Calculated properties

When a Sb dopant on a Si site in GdMnSi (P4/nmm) (1 out of 8) is calculated with HISS, the density of states N(E) averaged over approximately EF ± 0.4 eV is 0.424 states/eV per atom, the spin polarization P close to the Fermi level is -22.28 %, the net spin magnetization integrated over the cell is 92.91 μ_B and the largest local magnetic moment (spin contribution) is 7.338 μ_B. When a neutral Ag vacancy (site 4 of 4) in Ag9Ga2Sn (P4/mmm) (24-atom cell) is calculated with r2SCAN meta-GGA (remark: doubtful), the density of states N(E) averaged over approximately EF ± 0.4 eV is 0.345 states/eV per atom. When La6Sn3O2 (I4/mmm) is calculated with HSE06 hybrid DFT, the density of states N(E) averaged over approximately EF ± 0.4 eV is 0.417 states/eV per atom. We ran HSE06 hybrid DFT on As substituting for Si in BaCuAlSi2 (I-4m2) (1 in 10) and found that its density of states N(E) averaged over approximately EF ± 0.4 eV is 0.236 states/eV per atom. When LaRu2Ga2B (P4/mmm) is calculated with HSE06 hybrid DFT, the density of states N(E) averaged over approximately EF ± 0.4 eV is 0.244 states/eV per atom. We ran r2SCAN meta-GGA on a neutral Se-on-Pd antisite (next to 6 Se) in Pd3Se4 (R-3m) (28-atom cell) and found that its density of states N(E) averaged over approximately EF ± 0.4 eV is 0.417 states/eV per atom. We ran r2SCAN meta-GGA on an Al dopant on a Ge site in YGe (Pnma) (1 out of 16) and found that its density of states N(E) averaged over approximately EF ± 0.4 eV is 0.458 states/eV per atom. We ran LAK on Zr2PtNi (Pmn21) and found that its density of states N(E) averaged over approximately EF ± 0.4 eV is 0.741 states/eV per atom.